low-density amorphous InGaZnO4 (5.24 g/cm³), O atom (bonded to 2 In and 1 Zn; 2.51 Å from the defect) at interstitial H (charge -1; as a hydroxyl; nearest metals Ga at 2.4 Å, Zn at 2.5 Å, Zn at 2.5 Å, In at 2.6 Å and In at 3.1 Å) | HSE06 on r2SCAN geometries (remark: such values missed their lab check; a learned potential made the glass; metals trap two of the electrons, and in HSE06 such forms are almost never as stable as charge +1; includes a lasting rearrangement of the glass; the sign means little, as η is near 1) | C_Q (e²qQ/h) of ¹⁷O: 3.84 MHz